DFT results

According to r2SCAN with spin-orbit coupling, Ba6CoSc2Ta3O18 (space group R-3m) has a share of Rashba's pattern in the conduction edge's spins in r2SCAN of 0.00 % and a valley splitting of the valence edge in r2SCAN of 0.000 meV.